Simulation summary

an added fluorine atom in amorphous Cu50Ta50 (averaged over cells) was studied in r²SCAN on a learned potential's geometries (remark: a learned potential made the glass), where its mean hop length along the easiest endless path equals 1.6 Å.